First-principles data

Calculations on CdTe (F-43m) with Al on 3.12% of the Cd sites (4.5×10²⁰ cm⁻³) (periodic array of neutral dopants, at the undoped r2SCAN+rVV10 lattice, no spin-orbit coupling) with r2SCAN (remark: not checked against measurements) yield a scattering potential of the dopant for conduction electrons (product of cell volume and r.m.s. matrix element, wave vector change 0.48 Å⁻¹, 1.21 eV from the band edge) of 68 eV Å³.

With DD-PBE0 on HSE06 geometries, we obtain for Zn on Al's site in wurtzite AlN (P63mc) (charge +1, spin 1, about Cs symmetry, nucleus: Al with 4 N at 1.87 to 1.93 Å, 1.93 Å from the atom with the most spin) (remark: the isotropic part lacks core polarization) a ²⁷Al Fermi contact coupling A_iso of -9.95 MHz and an axial part b of the aluminum-27 hyperfine interaction (A∥ = A_iso + 2b) of 0.73 MHz.

With r2SCAN with half a core hole, we obtain for an O atom (neighbours Ga at 2.04 Å (which has 5 O), Zn at 2.06 Å (4 O), In at 2.11 Å (4 O), In at 2.26 Å (6 O); 2.77 Å from the defect) at an O vacancy (charge +2; the missing O was bonded to 1 In, 1 Ga and 1 Zn; nearest metals In at 2.3 Å, Zn at 2.7 Å, Zn at 2.7 Å, Ga at 3.2 Å and Ga at 3.4 Å) in amorphous In-Ga-Zn oxide (In:Ga:Zn = 4:2:3) (1 eV broadening, energy scale calibrated to ZnO's measured peak) (remark: not checked against measurements; a learned potential made the glass; includes a lasting rearrangement of the glass) an O K-edge XANES peak height (absolute cross section, peak 1 of 3) of 1.04 Mb, a σ_abs at O K-edge peak 2 of 3 of 0.95 Mb and a photoabsorption cross-section σ at the 3rd of 3 O K-edge peaks of 0.61 Mb.

With rev-vdW-DF2, we obtain for the reaction HCHO* → HCO* + H* on Ru(0001) precovered with 2.5 acac per nm² (1.59 nm² cell, acac: acetylacetonate) (remark: this method missed its lab check on clean surfaces' barriers; any barrier to entering the layer is left out) an apparent activation energy relative to the gas-phase reactant of -0.95 eV.

Calculations on an O atom (bonded to 2 In and 2 Zn; 3.35 Å from the defect) at interstitial H (charge +1; as a hydroxyl; nearest metals Zn at 2.3 Å, Zn at 2.4 Å, Zn at 2.6 Å, Zn at 2.6 Å and Zn at 2.6 Å) in amorphous In-Zn oxide (In:Zn = 1:2) with HSE06 on r2SCAN geometries (remark: such values missed their lab check; a learned potential made the glass) yield a ¹⁷O quadrupole coupling constant (C_Q) of 2.56 MHz.

With PBEsol on HSE06 geometries, we obtain for a defect pair of a magnesium-on-aluminum substitution and the aluminum vacancy in theta-Al₂O₃ (charge -1, spin 3/2, on the Al site with 4 O at a mean 1.77 Å and the Al site with 6 O at a mean 1.93 Å, about Cs symmetry, nucleus: O with 3 Al at 1.89 to 1.91 Å and 1 O at 2.17 Å, 5.57 Å from the atom with the most spin) (remark: the ground state is unsure) an a_iso(¹⁷O) of -5.97 MHz, a uniaxial hyperfine constant b of the oxygen-17 nucleus (A∥ = a + 2b) of -25.5 MHz, a ¹⁷O nuclear quadrupole coupling e²Qq/h of -6.55 MHz and a net spin within the atom's Voronoi cell of 0.479 electrons.

With HSE06 (relaxed in HSE06), we obtain for O-site vacancy in 5:1 Ga:Zn amorphous oxide (cation atomic ratio) (174-atom model no. 5) (remark: a learned potential made the glass; not checked against measurements; the highest saddle's energy is only estimated; corrected for the glass's own relaxation) a percolation barrier for migration, referenced to the deepest site, charge +2 of 1.40 eV.

Calculations on a mercury-on-silicon substitution in quartz (SiO₂) (P3₂21) (charge +1, spin 3/2, about C1 symmetry, nucleus: O with 1 Si at 1.69 Å and 1 Hg at 1.98 Å, 2.99 Å from the atom with the most spin) with r2SCAN on HSE06 geometries (remark: a lower, rearranged state exists; the ground state is unsure; in a test radical the isotropic part was over 25% off the all-electron value) yield an a_iso(¹⁷O) of -21.8 MHz and a uniaxial hyperfine constant b of the oxygen-17 nucleus (A∥ = a + 2b) of -28.9 MHz.

With ωB97X-D3(BJ), we obtain for gaseous W(CH3C(O)O)Cl4 a permanent dipole moment of 3.50 D.

Calculations on cadmium diffusion via vacancies in MoP (P6̄m2) (substitutional on the P site, paired with V_P) with r2SCAN yield a Bader atomic charge of cadmium in the transition-state configuration of -0.14 e, a local magnetic moment on Cd in the transition state of 0 Bohr magnetons, a relaxation volume at the saddle point of 5.5 Å³, a minimum Cd-Mo distance at the transition state of 2.61 Å and a minimum Cd-P distance at the transition state of 3.14 Å.

With r2SCAN+rVV10//rev-vdW-DF2, we obtain for the reaction ScCp3* + H* → ScCp2* + CpH* on Al/Sc-terminated Al3Sc(111) precovered with 6.9 H per nm² (supercell area of 2.03 nm²) (remark: the same calculation in rev-vdW-DF2 missed its lab check on clean surfaces' barriers; the surface itself rearranges; the search may have missed a lower arrangement of the layer; a lower path, on which other bonds change too, may exist; only an estimate, as no saddle converged) an Ea relative to separately adsorbed reactants of 2.20 eV.

With r2SCAN molecular dynamics, we obtain for the recoil ejection of Ge from the surface of Cl-terminated Ge(100)-(2×1) (one Cl per dimer atom) (Ge launched straight out along the surface normal, E_recoil = 10.42 eV, 4×Ge-Ge bonds, 3.28 Å under the highest atom, A = 1.28 nm², T = 0 K, one run) a kinetic energy of Ge along the surface normal at t = 9.99 fs of 9.19 eV, a kinetic energy of Ge along the surface normal at t = 21.59 fs of 6.81 eV, a kinetic energy of Ge along the surface normal at t = 34.85 fs of 5.20 eV, a kinetic energy of Ge along the surface normal at t = 49.47 fs of 3.98 eV, a kinetic energy of Ge along the surface normal at t = 65.48 fs of 3.26 eV and a kinetic energy of Ge along the surface normal at t = 82.36 fs of 2.84 eV.